DFT (PBEsol) predicts that Li1 Pd1 (P-6m2) (remark: not checked against measurements) has an aa component of the squared intraband plasma frequency, (ħω_p,aa)² of 54.3 eV² and a c-axis Drude plasma energy squared of 12.1 eV².
PBE0-D3(BJ)//ωB97X-D3(BJ) predicts that the gas-phase dissociation SnCl4(NHMe2) → SnCl3(NHMe2) + Cl (remark: not checked against measurements) has a ΔE_diss(0 K) of 3.29 eV.